DFT results

We ran r²SCAN on Co₂Mn₃Te₆ [R3̄] (remark: doubtful: the reference from which the result counts may be unsound) and found that its energy of mixing from Co5Te6 and Mn5Te6 in the R-3 structure is -18.08 meV/atom.